First-principles data

optB88-vdW run on Ru2AlGa3 (space group C2) (remark: doubtful: it includes the strain energy of another functional's geometry) finished: alloy formation enthalpy from the Fddd parent compounds RuAl2 and RuGa2 = -3.195 meV/atom